First-principles data

Crystal  Symmetry  System  Theory  Remark  Result
Al(tBu)3 adsorbed on bare Cu(111)  -  associative (non-dissociative) adsorption at 0.67 nm⁻²  r2SCAN+rVV10  -  shortest adsorbate–surface H–Cu distance 2.01 Å; largest adsorption-induced change in Al-C bond length 0.025 Å; largest adsorption-induced change in C-H bond length 0.014 Å
wurtzite GaN  P63mc  Sb on N's site, charge +2, spin 1, about C1 symmetry, nucleus: N with 4 Ga at 1.91 to 1.98 Å, 3.16 Å from the atom with the most spin  r2SCAN on HSE06 geometries  the ground state is unsure  C_Q(¹⁴N) 0.68 MHz; net spin within the atom's Voronoi cell 0.107 electrons